Computed values

PBEsol predicts that Cu4TiTe4 (I-42m) (+1.5% uniaxial strain along [110], other dimensions held) has an elastic strain energy of 1.685 meV atom⁻¹ and a uniaxial tensile stress (negative in compression) of 1.550 GPa.

PBEsol gives HgZnSSe (R3m) (-0.5% biaxial strain in the (0001) plane) an elastic strain energy of 0.363 meV atom⁻¹ and a direction-averaged in-plane stress σ$_{ip}$ (positive for tension) of -0.491 GPa.

PBEsol predicts that In$_{3}$Al$_{4}$P$_{7}$ (R3m, no. 160) ([1$\bar{1}$00] axis strained by +3.6%, remaining dimensions unchanged) has an elastic strain energy of 11.89 meV atom⁻¹ and a uniaxial tensile stress (negative in compression) of 4.609 GPa.

PET-OMat-S+D3(BJ) (machine-learned potential) gives NaAlSe2 (C2/c) (+1.6% biaxial strain in the (001) plane) (remark: doubtful: it relaxed to a cell whose proportions differ from the given one's by over 8%) an elastic strain energy of 2.000 meV atom⁻¹ and a direction-averaged in-plane stress σ$_{ip}$ (positive for tension) of 0.780 GPa.

PBEsol gives YScInN$_{3}$ (P3m1, no. 156) (under biaxial strain of -2.25% in the (10$\bar{1}$0) plane, other dimensions fixed) an elastic strain energy of 19.40 meV atom⁻¹ and a direction-averaged in-plane stress σ$_{ip}$ (positive for tension) of -11.26 GPa.

BEEF-vdW gives Cu2ZnSnS4 (I-4) (+2.4% biaxial strain in the (001) plane) an elastic strain energy of 5.307 meV atom⁻¹ and a direction-averaged in-plane stress σ$_{ip}$ (positive for tension) of 1.688 GPa.

PBEsol+D3 predicts that Sr$_{2}$AsCl (R$\bar{3}$m, no. 166) (+1% equibiaxial strain in (0001)) has an elastic strain energy of 1.012 meV atom⁻¹ and a direction-averaged in-plane stress σ$_{ip}$ (positive for tension) of 0.571 GPa.

PET-OMat-S (machine-learned potential) predicts that Cd2HgZnS4 (R3m) (+2% uniaxial strain along [1-100]) has an elastic strain energy of 1.587 meV atom⁻¹ and a uniaxial tensile stress (negative in compression) of 1.036 GPa.

PET-OMAD-S (machine-learned potential) gives AgAl$_{3}$As$_{2}$Te$_{2}$ (P$\bar{4}$m2, no. 115) (-0.8% equibiaxial strain in (100)) an elastic strain energy of 1.082 meV atom⁻¹ and a direction-averaged in-plane stress σ$_{ip}$ (positive for tension) of -0.826 GPa.

EAM (force field) predicts that Au$_{3}$CuAg$_{2}$ (C2/m, no. 12) (+3% axial strain in the [010] direction) has an elastic strain energy of 2.395 meV atom⁻¹ and a uniaxial tensile stress (negative in compression) of 1.641 GPa.

Vashishta (force field) predicts that wurtzite InP (P63mc) (+0.75% uniaxial strain along [1-100]) has an elastic strain energy of 0.367 meV atom⁻¹ and a uniaxial tensile stress (negative in compression) of 0.609 GPa.

PET-OMAD-S (machine-learned potential) predicts that InAl$_{5}$As$_{3}$P$_{3}$ (P3m1, no. 156) (-2% equibiaxial strain in (0001)) has an elastic strain energy of 8.828 meV atom⁻¹ and a direction-averaged in-plane stress σ$_{ip}$ (positive for tension) of -3.235 GPa.

r2SCAN predicts that alpha-elemental boron (R$\bar{3}$m, no. 166) (+1.5% axial strain in the [11$\bar{2}$0] direction) has an elastic strain energy of 1.968 meV atom⁻¹ and a uniaxial tensile stress (negative in compression) of 5.805 GPa.

PET-OMat-S (machine-learned potential) gives V8Rh (I4/mmm) (+1.2% uniaxial strain along [001]) an elastic strain energy of 1.053 meV atom⁻¹ and a uniaxial tensile stress (negative in compression) of 2.111 GPa.

PBEsol gives Pb$_{5}$SnS$_{5}$Se (P3m1, no. 156) (under biaxial strain of +3.6% in the (0001) plane, other dimensions fixed) an elastic strain energy of 24.89 meV atom⁻¹ and a direction-averaged in-plane stress σ$_{ip}$ (positive for tension) of 3.974 GPa.

PET-MAD-S 1.6+D3(BJ) (machine-learned potential) predicts that CdZnGeSe$_{4}$ (I$\bar{4}$, no. 82) (+2.4% axial strain in the [100] direction) has an elastic strain energy of 1.616 meV atom⁻¹ and a uniaxial tensile stress (negative in compression) of 0.833 GPa.

r2SCAN gives Cd$_{3}$ZnTe$_{3}$S (Pmm2, no. 25) (+1% axial strain in the [001] direction) an elastic strain energy of 0.264 meV atom⁻¹ and a uniaxial tensile stress (negative in compression) of 0.279 GPa.

r2SCAN gives CsH$_{2}$N (Cm, no. 8) (-1% equibiaxial strain in (100)) an elastic strain energy of 0.238 meV atom⁻¹ and a direction-averaged in-plane stress σ$_{ip}$ (positive for tension) of -0.210 GPa.

r2SCAN predicts that Ge$_{2}$N$_{2}$O (Cmc2$_{1}$, no. 36) (-1% axial strain in the [010] direction) has an elastic strain energy of 0.637 meV atom⁻¹ and a uniaxial tensile stress (negative in compression) of -1.478 GPa.

optB88-vdW predicts that MgZn$_{2}$O$_{3}$ (P3m1, no. 156) (+2% equibiaxial strain in (0001)) has an elastic strain energy of 6.833 meV atom⁻¹ and a direction-averaged in-plane stress σ$_{ip}$ (positive for tension) of 4.581 GPa.

r2SCAN gives ordered MgS$_{0.25}$Se$_{0.75}$ (Pm$\bar{3}$m, no. 221) (+0.8% axial strain in the [110] direction) an elastic strain energy of 0.453 meV atom⁻¹ and a uniaxial tensile stress (negative in compression) of 0.947 GPa.

r2SCAN gives AlBN$_{2}$ (P3m1, no. 156) (+0.5% equibiaxial strain in (0001)) an elastic strain energy of 0.610 meV atom⁻¹ and a direction-averaged in-plane stress σ$_{ip}$ (positive for tension) of 2.844 GPa.

PET-MAD-S 1.6 (machine-learned potential) predicts that GaAl$_{2}$P$_{2}$As (I$\bar{4}$m2, no. 119) (+4.5% axial strain in the [110] direction) has an elastic strain energy of 11.12 meV atom⁻¹ and a uniaxial tensile stress (negative in compression) of 3.886 GPa.

LDA predicts that Cs$_{2}$Cd$_{2}$SnTe$_{4}$ (C2/m, no. 12) ([100] axis strained by -3%, remaining dimensions unchanged) has an elastic strain energy of 5.282 meV atom⁻¹ and a uniaxial tensile stress (negative in compression) of -1.692 GPa.

r2SCAN predicts that Cs$_{2}$HgGeSe$_{4}$ (I$\bar{4}$2m, no. 121) ([110] axis strained by -3.6%, remaining dimensions unchanged) has an elastic strain energy of 4.022 meV atom⁻¹ and a uniaxial tensile stress (negative in compression) of -1.119 GPa.

PBEsol gives alpha-PbO2-type germanium(IV) oxide (+0.75% equibiaxial strain in (001)) an elastic strain energy of 1.378 meV atom⁻¹ and a direction-averaged in-plane stress σ$_{ip}$ (positive for tension) of 3.144 GPa.

PET-OMat-S+D3(BJ) (machine-learned potential) predicts that orthorhombic diantimony triselenide (Pnma, no. 62) (under biaxial strain of -3% in the (100) plane, other dimensions fixed) has an elastic strain energy of 15.06 meV atom⁻¹ and a direction-averaged in-plane stress σ$_{ip}$ (positive for tension) of -3.357 GPa.

PBEsol predicts that Al5As4Sb (I-4) (-1.6% uniaxial strain along [001]) has an elastic strain energy of 1.286 meV atom⁻¹ and a uniaxial tensile stress (negative in compression) of -1.028 GPa.

WC predicts that Sr$_{4}$SnTe$_{5}$ (I4/mmm, no. 139) ([001] axis strained by +1.5%, remaining dimensions unchanged) has an elastic strain energy of 2.312 meV atom⁻¹ and a uniaxial tensile stress (negative in compression) of 1.334 GPa.

vdW-DF-C09 gives scheelite-type CaMoO4 (I41/a) (-0.5% biaxial strain in the (110) plane) an elastic strain energy of 0.283 meV atom⁻¹ and a direction-averaged in-plane stress σ$_{ip}$ (positive for tension) of -0.714 GPa.

PBEsol predicts that Cs3KLi2P2 (Pm) (+2.25% shear strain between [001] and [010]) has an elastic strain energy of 0.435 meV atom⁻¹ and a τ$_{shear}$ of 0.192 GPa.

r2SCAN+rVV10 gives InGa$_{3}$AsBi$_{3}$ (Amm2, no. 38) (+0.5% equibiaxial strain in (001)) an elastic strain energy of 0.281 meV atom⁻¹ and a direction-averaged in-plane stress σ$_{ip}$ (positive for tension) of 0.291 GPa.